DFT results

compound & case & method & remark & ΔE vs. Pca2_1 [meV per formula unit] \\
\hline
La/Gd co-doped HfO2 (3.12/3.12 cat.%, antipolar o-phase, Pbca) with 1.56% of its O sites vacant for charge balance & stress-free, one quasi-random Hf30LaGdO63 cell & r²SCAN+rVV10 & not checked against measurements & -17.7 \\
indium-doped HfO2, antipolar orthorhombic phase (Pbca), 18.8% of cation sites doped, 4.69% of oxygen sites vacant as compensation & stress-free, one quasi-random Hf26In6O61 cell & GGA-PBEsol & not checked against measurements & -2.7 \\